[binary-encounter-Bethe (BEB) theory on Hartree-Fock orbitals with an ωB97M-V threshold] gaseous Ru(O)H2, name: dihydridooxoruthenium (remark: not checked against measurements; Hartree-Fock's electronic state may differ from DFT's): total electron-impact ionization cross section at 10 eV = 0.0441 Å², total electron-impact ionization cross section at 12 eV = 0.179 Å², total electron-impact ionization cross section at 15 eV = 0.924 Å², total electron-impact ionization cross section at 20 eV = 2.52 Å², total electron-impact ionization cross section at 30 eV = 4.72 Å², total electron-impact ionization cross section at 50 eV = 6.53 Å²
[binary-encounter-Bethe (BEB) theory on Hartree-Fock orbitals with an ωB97M-V threshold] gaseous SnBr2, name: tin dibromide (remark: not checked against measurements): total electron-impact ionization cross section at 10 eV = 0.0706 Å², total electron-impact ionization cross section at 12 eV = 0.799 Å², total electron-impact ionization cross section at 15 eV = 3.15 Å², total electron-impact ionization cross section at 20 eV = 6.44 Å², total electron-impact ionization cross section at 30 eV = 10.0 Å², total electron-impact ionization cross section at 50 eV = 12.1 Å²
[binary-encounter-Bethe (BEB) theory on Hartree-Fock orbitals with an ωB97M-V threshold] gaseous ZnMeEt, name: ethyl(methyl)zinc (remark: not checked against measurements): total electron-impact ionization cross section at 10 eV = 0.166 Å², total electron-impact ionization cross section at 12 eV = 0.573 Å², total electron-impact ionization cross section at 15 eV = 1.68 Å², total electron-impact ionization cross section at 20 eV = 4.27 Å², total electron-impact ionization cross section at 30 eV = 7.94 Å², total electron-impact ionization cross section at 50 eV = 11.0 Å²
[binary-encounter-Bethe (BEB) theory on Hartree-Fock orbitals with an ωB97M-V threshold] gaseous Al(SH), name: (sulfanyl)aluminium (remark: not checked against measurements): total electron-impact ionization cross section at 10 eV = 0.482 Å², total electron-impact ionization cross section at 12 eV = 1.43 Å², total electron-impact ionization cross section at 15 eV = 2.89 Å², total electron-impact ionization cross section at 20 eV = 4.99 Å², total electron-impact ionization cross section at 30 eV = 7.09 Å², total electron-impact ionization cross section at 50 eV = 8.07 Å²
[binary-encounter-Bethe (BEB) theory on Hartree-Fock orbitals with an ωB97M-V threshold] gaseous W(CO)4, name: tetracarbonyltungsten (remark: not checked against measurements; Hartree-Fock's electronic state may differ from DFT's): total electron-impact ionization cross section at 10 eV = 0.967 Å², total electron-impact ionization cross section at 12 eV = 2.02 Å², total electron-impact ionization cross section at 15 eV = 3.31 Å², total electron-impact ionization cross section at 20 eV = 5.76 Å², total electron-impact ionization cross section at 30 eV = 10.5 Å², total electron-impact ionization cross section at 50 eV = 14.8 Å²
[binary-encounter-Bethe (BEB) theory on Hartree-Fock orbitals with an ωB97M-V threshold] gaseous OsBr4, name: osmium tetrabromide (remark: not checked against measurements; Hartree-Fock's electronic state may differ from DFT's; a ground state's spin is unsure): total electron-impact ionization cross section at 10 eV = 0.352 Å², total electron-impact ionization cross section at 12 eV = 1.11 Å², total electron-impact ionization cross section at 15 eV = 3.70 Å², total electron-impact ionization cross section at 20 eV = 8.85 Å², total electron-impact ionization cross section at 30 eV = 15.0 Å², total electron-impact ionization cross section at 50 eV = 19.4 Å²
[binary-encounter-Bethe (BEB) theory on Hartree-Fock orbitals with an ωB97M-V threshold] gaseous BCl3(PMe3), name: trichloro(trimethylphosphine)boron (remark: not checked against measurements): total electron-impact ionization cross section at 10 eV = 0.0479 Å², total electron-impact ionization cross section at 12 eV = 0.606 Å², total electron-impact ionization cross section at 15 eV = 2.80 Å², total electron-impact ionization cross section at 20 eV = 7.91 Å², total electron-impact ionization cross section at 30 eV = 15.4 Å², total electron-impact ionization cross section at 50 eV = 21.5 Å²
[binary-encounter-Bethe (BEB) theory on Hartree-Fock orbitals with an ωB97M-V threshold] gaseous TiCl2Br, name: bromodichlorotitanium (remark: not checked against measurements; its ionization threshold is unsure; Hartree-Fock's electronic state may differ from DFT's): total electron-impact ionization cross section at 10 eV = 0.132 Å², total electron-impact ionization cross section at 12 eV = 0.552 Å², total electron-impact ionization cross section at 15 eV = 2.16 Å², total electron-impact ionization cross section at 20 eV = 5.61 Å², total electron-impact ionization cross section at 30 eV = 9.69 Å², total electron-impact ionization cross section at 50 eV = 12.7 Å²
[binary-encounter-Bethe (BEB) theory on Hartree-Fock orbitals with an ωB97M-V threshold] gaseous GeCl2(NMe2), name: dichloro(dimethylamido)germanium (remark: not checked against measurements; its ionization threshold is unsure): total electron-impact ionization cross section at 10 eV = 0.202 Å², total electron-impact ionization cross section at 12 eV = 0.577 Å², total electron-impact ionization cross section at 15 eV = 2.15 Å², total electron-impact ionization cross section at 20 eV = 5.87 Å², total electron-impact ionization cross section at 30 eV = 11.3 Å², total electron-impact ionization cross section at 50 eV = 15.7 Å²
[binary-encounter-Bethe (BEB) theory on Hartree-Fock orbitals with an ωB97M-V threshold] gaseous AlMe2(StBu), name: (tert-butanethiolato)dimethylaluminium (remark: not checked against measurements): total electron-impact ionization cross section at 10 eV = 0.290 Å², total electron-impact ionization cross section at 12 eV = 1.18 Å², total electron-impact ionization cross section at 15 eV = 3.34 Å², total electron-impact ionization cross section at 20 eV = 8.79 Å², total electron-impact ionization cross section at 30 eV = 16.3 Å², total electron-impact ionization cross section at 50 eV = 22.2 Å²
[binary-encounter-Bethe (BEB) theory on Hartree-Fock orbitals with an ωB97M-V threshold] gaseous InH2(OMe), name: dihydrido(methoxo)indium (remark: not checked against measurements): total electron-impact ionization cross section at 10 eV = 0.0917 Å², total electron-impact ionization cross section at 12 eV = 0.585 Å², total electron-impact ionization cross section at 15 eV = 1.61 Å², total electron-impact ionization cross section at 20 eV = 3.59 Å², total electron-impact ionization cross section at 30 eV = 6.36 Å², total electron-impact ionization cross section at 50 eV = 8.91 Å²
[binary-encounter-Bethe (BEB) theory on Hartree-Fock orbitals with an ωB97M-V threshold] gaseous Mg(NH2)2, name: diamidomagnesium (remark: not checked against measurements): total electron-impact ionization cross section at 10 eV = 0.404 Å², total electron-impact ionization cross section at 12 eV = 1.07 Å², total electron-impact ionization cross section at 15 eV = 2.14 Å², total electron-impact ionization cross section at 20 eV = 4.04 Å², total electron-impact ionization cross section at 30 eV = 6.44 Å², total electron-impact ionization cross section at 50 eV = 8.27 Å²
[binary-encounter-Bethe (BEB) theory on Hartree-Fock orbitals with an ωB97M-V threshold] gaseous SiCl3, name: silicon trichloride (remark: not checked against measurements): total electron-impact ionization cross section at 10 eV = 0.108 Å², total electron-impact ionization cross section at 12 eV = 0.328 Å², total electron-impact ionization cross section at 15 eV = 1.29 Å², total electron-impact ionization cross section at 20 eV = 4.18 Å², total electron-impact ionization cross section at 30 eV = 8.10 Å², total electron-impact ionization cross section at 50 eV = 11.2 Å²
[binary-encounter-Bethe (BEB) theory on Hartree-Fock orbitals with an ωB97M-V threshold] gaseous SiOBr, name: bromooxosilicon (remark: not checked against measurements): total electron-impact ionization cross section at 10 eV = 0.00381 Å², total electron-impact ionization cross section at 12 eV = 0.158 Å², total electron-impact ionization cross section at 15 eV = 1.01 Å², total electron-impact ionization cross section at 20 eV = 2.87 Å², total electron-impact ionization cross section at 30 eV = 5.34 Å², total electron-impact ionization cross section at 50 eV = 7.32 Å²
[binary-encounter-Bethe (BEB) theory on Hartree-Fock orbitals with an ωB97M-V threshold] gaseous Mg(OH)(OtBu), name: (tert-butoxo)(hydroxo)magnesium (remark: not checked against measurements): total electron-impact ionization cross section at 10 eV = 0.164 Å², total electron-impact ionization cross section at 12 eV = 0.643 Å², total electron-impact ionization cross section at 15 eV = 2.07 Å², total electron-impact ionization cross section at 20 eV = 5.66 Å², total electron-impact ionization cross section at 30 eV = 11.0 Å², total electron-impact ionization cross section at 50 eV = 15.6 Å²
[binary-encounter-Bethe (BEB) theory on Hartree-Fock orbitals with an ωB97M-V threshold] gaseous nBuNH2, name: butylamine (remark: not checked against measurements): total electron-impact ionization cross section at 10 eV = 0.0890 Å², total electron-impact ionization cross section at 12 eV = 0.351 Å², total electron-impact ionization cross section at 15 eV = 1.30 Å², total electron-impact ionization cross section at 20 eV = 4.08 Å², total electron-impact ionization cross section at 30 eV = 8.45 Å², total electron-impact ionization cross section at 50 eV = 12.3 Å²
[binary-encounter-Bethe (BEB) theory on Hartree-Fock orbitals with an ωB97M-V threshold] gaseous CuF(vtms), name: fluoro(vinyltrimethylsilane)copper (remark: not checked against measurements; its ionization threshold is unsure; Hartree-Fock's electronic state may differ from DFT's): total electron-impact ionization cross section at 10 eV = 0.0427 Å², total electron-impact ionization cross section at 12 eV = 0.161 Å², total electron-impact ionization cross section at 15 eV = 1.14 Å², total electron-impact ionization cross section at 20 eV = 4.56 Å², total electron-impact ionization cross section at 30 eV = 10.3 Å², total electron-impact ionization cross section at 50 eV = 15.9 Å²